First-principles data

a free-standing (010) slab of polar orthorhombic (Pca21) HfO2 with 6 cation layers (c as the polar axis, biaxial strain of +1.5%, no adsorbates) was studied in HSE06 on r²SCAN+rVV10 geometries (remark: not checked against measurements; it may have no barrier to the lower form; only metastable; the k-mesh can miss a band edge), where its ionisation energy (mean of both faces) equals 8.15 eV, its electron affinity (mean of both faces) equals 2.86 eV and its calculated band gap (counting any surface states) equals 5.29 eV. a free-standing (011) slab of polar orthorhombic (Pca21) ZrO2 with 8 cation layers (P ∥ c, OH⁻(ads) on the P+ face and H⁺(ads) on the P− face, 2 of each per 38 Å² cell) was studied in r²SCAN+rVV10 (remark: the same calculation in HSE06 missed its lab check; sensitive to the arrangement of H; the k-mesh can miss a band edge), where its ionisation energy (from the bulk band edge, polarization's positive face) equals 5.86 eV and its ionisation energy (from the bulk band edge, polarization's negative face) equals 5.30 eV.